Computed values

At the HSE06 on r²SCAN geometries level, an O atom (bonded to 1 Ga and 2 Zn; 3.24 Å from the defect) at an O vacancy (charge 0; the missing O was bonded to 4 Zn; nearest metals Zn at 1.6 Å, Zn at 1.7 Å, Zn at 1.7 Å, Zn at 1.9 Å and Zn at 3.7 Å) in a-GaZnO (Ga:Zn = 1:5) (remark: such values missed their lab check; a learned potential made the glass) shows a quadrupole coupling C_Q of ¹⁷O of 4.22 MHz. At the LAK on r²SCAN geometries level, an O atom (bonded to 2 In and 1 Ga at 1.80 to 2.22 Å) in amorphous In-Ga oxide (In:Ga = 1:1) (defect-free, quenched sample 1) (remark: such values missed their lab check; a learned potential made the glass) shows a quadrupole coupling C_Q of ¹⁷O of 3.68 MHz. According to r²SCAN, an O atom (bonded to 2 In and 1 Ga; 3.07 Å from the defect) at an O vacancy holding two H (charge +2; as one H on metal and a hydroxyl; the missing O was bonded to 2 In and 2 Zn; nearest metals In at 2.0 Å, Zn at 2.2 Å, In at 2.4 Å, Zn at 2.7 Å and Zn at 3.1 Å) in amorphous In-Ga-Zn oxide (In:Ga:Zn = 3:1:1) (remark: such values missed their lab check; a learned potential made the glass) has a quadrupole coupling C_Q of ¹⁷O of 3.89 MHz and a field-gradient asymmetry η of 0.58. At the r²SCAN with semicore states level, an O atom (bonded to 4 Zn at 1.94 to 2.08 Å) in amorphous mixed oxide of indium, gallium and zinc in the atomic proportions 1:1:4 (no defects, quench #4) (remark: such values missed their lab check; a learned potential made the glass; the sign means little, as η is near 1) shows a quadrupole coupling C_Q of ¹⁷O of 3.37 MHz. At the LAK on r²SCAN geometries level, an O atom (bonded to 2 In, 1 Ga and 1 Zn; 3.57 Å from the defect) at an O vacancy holding two H (charge +2; as one H on metal and a hydroxyl; the missing O was bonded to 1 In, 1 Ga and 2 Zn; nearest metals Ga at 1.8 Å, Zn at 2.1 Å, In at 2.3 Å, Zn at 2.5 Å and Zn at 3.3 Å) in a-InGaZnO4 (cooling rate 270 K/ps) (remark: such values missed their lab check; a learned potential made the glass) shows a quadrupole coupling C_Q of ¹⁷O of 2.28 MHz. According to r²SCAN, an O atom (bonded to 4 In; 3.20 Å from the defect) at an O vacancy holding one H (charge +1; as H on metal; the missing O was bonded to 4 In; nearest metals In at 1.9 Å, In at 2.2 Å, In at 2.3 Å, In at 2.5 Å and In at 3.7 Å) in amorphous In2O3 (remark: such values missed their lab check; a learned potential made the glass) has a quadrupole coupling C_Q of ¹⁷O of -2.05 MHz and a field-gradient asymmetry η of 0.59. At the LAK on r²SCAN geometries level, an O atom (bonded to 3 In and 1 Zn; 3.18 Å from the defect) at an O vacancy holding one H (charge +1; as H on metal; the missing O was bonded to 4 In; nearest metals In at 2.0 Å, In at 2.3 Å, In at 2.6 Å, In at 2.6 Å and In at 3.5 Å) in amorphous mixed oxide of indium, gallium and zinc in the atomic proportions 4:1:1 (remark: such values missed their lab check; a learned potential made the glass) shows a quadrupole coupling C_Q of ¹⁷O of 1.52 MHz. At the LAK on r²SCAN geometries level, an O atom (bonded to 3 In and 1 Ga; 3.01 Å from the defect) at an O vacancy holding one H (charge +1; as H on metal; the missing O was bonded to 2 In and 1 Ga; nearest metals In at 2.0 Å, In at 2.1 Å, Ga at 2.8 Å, In at 3.1 Å and Ga at 3.2 Å) in a-InGaO (In:Ga = 2:1) (remark: such values missed their lab check; a learned potential made the glass; includes a lasting rearrangement of the glass; the sign means little, as η is near 1) shows a quadrupole coupling C_Q of ¹⁷O of 1.76 MHz. At the HSE06 on r²SCAN geometries level, an O atom (bonded to 2 In and 1 Ga; 1.52 Å from the defect) at interstitial H (charge +1; as a hydroxyl; nearest metals Ga at 2.3 Å, Ga at 2.3 Å, Zn at 2.7 Å, In at 2.8 Å and Zn at 3.0 Å) in amorphous mixed oxide of indium, gallium and zinc in the atomic proportions 2:1:2 (remark: such values missed their lab check; a learned potential made the glass) shows a quadrupole coupling C_Q of ¹⁷O of 4.02 MHz. According to HSE06 on r²SCAN geometries, an O atom (bonded to 3 Ga; 3.00 Å from the defect) at an O vacancy holding one H (charge +1; as H on metal; the missing O was bonded to 3 Ga; nearest metals Ga at 1.8 Å, Ga at 2.0 Å, Ga at 2.9 Å, Ga at 3.0 Å and Ga at 3.4 Å) in amorphous Ga2O3 (remark: such values missed their lab check; a learned potential made the glass) has a quadrupole coupling C_Q of ¹⁷O of 4.44 MHz. At the LAK on r²SCAN geometries level, an O atom (bonded to 1 In, 1 Ga and 2 Zn; 3.86 Å from the defect) at an O vacancy holding two H (charge +2; as one H on metal and a hydroxyl; the missing O was bonded to 1 In and 3 Zn; nearest metals Zn at 2.0 Å, Zn at 2.0 Å, In at 2.1 Å, Zn at 2.4 Å and Zn at 3.6 Å) in amorphous mixed oxide of indium, gallium and zinc in the atomic proportions 1:1:2 (remark: such values missed their lab check; a learned potential made the glass) shows a quadrupole coupling C_Q of ¹⁷O of -2.46 MHz. At the r²SCAN level, an O atom (bonded to 2 In and 1 Zn; 3.28 Å from the defect) at an O vacancy (charge +2; the missing O was bonded to 1 In, 1 Ga and 2 Zn; nearest metals Zn at 2.0 Å, Ga at 2.1 Å, In at 2.3 Å, Zn at 2.8 Å and Zn at 3.0 Å) in amorphous mixed oxide of indium, gallium and zinc in the atomic proportions 5:1:6 (remark: such values missed their lab check; a learned potential made the glass) shows a quadrupole coupling C_Q of ¹⁷O of 4.21 MHz and a field-gradient asymmetry η of 0.54. At the r²SCAN level, an O atom (bonded to 2 In and 2 Zn; 3.89 Å from the defect) at an O vacancy holding two H (charge 0; as two H on metals; the missing O was bonded to 4 In; nearest metals In at 2.1 Å, In at 2.2 Å, In at 2.2 Å, In at 2.3 Å and Zn at 3.5 Å) in a-InZnO (In:Zn = 1:1) (remark: such values missed their lab check; a learned potential made the glass) shows a quadrupole coupling C_Q of ¹⁷O of 1.83 MHz and a field-gradient asymmetry η of 0.22. At the LAK on r²SCAN geometries level, an O atom (of a hydroxyl; neighbours Ga at 2.10 Å (which has 5 O), Ga at 2.10 Å (3 O), Ga at 2.13 Å (5 O); H at 1.010 Å; 1.01 Å from the defect) at interstitial H (charge -1; as a hydroxyl; nearest metals Ga at 2.4 Å, Ga at 2.4 Å, Ga at 2.5 Å, Ga at 2.5 Å and Ga at 2.6 Å) in a-GaZnO (Ga:Zn = 2:1) (remark: such values missed their lab check; a learned potential made the glass; metals trap two of the electrons, and in HSE06 such forms are almost never as stable as charge +1) shows a quadrupole coupling C_Q of ¹⁷O of -3.19 MHz and a field-gradient asymmetry η of 0.57. At the HSE06 on r²SCAN geometries level, an O atom (bonded to 1 In and 3 Zn; 2.79 Å from the defect) at interstitial H (charge -1; as H on metal; nearest metals In at 1.7 Å, In at 2.4 Å, In at 3.1 Å, Zn at 3.3 Å and Zn at 3.6 Å) in amorphous mixed oxide of indium, gallium and zinc in the atomic proportions 4:2:3 (remark: such values missed their lab check; a learned potential made the glass; usually not the lowest form at this charge; the sign means little, as η is near 1) shows a quadrupole coupling C_Q of ¹⁷O of -1.75 MHz. At the r²SCAN level, an O atom (bonded to 4 In at 2.10 to 2.30 Å) in a-InGaO (In:Ga = 3:1) (no defects, quench #4) (remark: such values missed their lab check; a learned potential made the glass) shows a quadrupole coupling C_Q of ¹⁷O of -1.89 MHz and a field-gradient asymmetry η of 0.61.